Computed values

Calculations on Ag₂Ga₂S₃Te in C2 with DFT-r2SCAN yield a silver phonon band centre of 69 cm⁻¹, a gallium phonon band centre of 173 cm⁻¹, a tellurium phonon band centre of 117 cm⁻¹ and a sulfur phonon band centre of 254 cm⁻¹.
Calculations on AlGaLi₂Se₄ in I-4 with DFT-r2SCAN yield a lithium phonon band centre of 318 cm⁻¹, a gallium phonon band centre of 178 cm⁻¹, an aluminum phonon band centre of 316 cm⁻¹ and a selenium phonon band centre of 142 cm⁻¹.